r2SCAN ΔSCF on r2SCAN+rVV10 geometries run on clean Cu(111) surface, Mo atom (bonded to 5 Cl, and to 3 Cu of the surface) of intact adsorbed MoCl5, coverage 1.14 × 10¹⁴ cm⁻² (remark: not checked against measurements; about the mean of a spin-split line; may include a change of magnetic state; less sure for a transition metal in a compound) finished: Mo 3d5/2 chemical shift ΔEB referenced to Mo with 6 C neighbours in hexacarbonylmolybdenum vapour after adding the work function of the surface without the adsorbate = -1.38 eV, final-state (screening) part of the Mo 3d5/2 shift (relative to Mo bonded to 6 C in gaseous hexacarbonylmolybdenum, after adding the adsorbate-free surface's work function) = -2.41 eV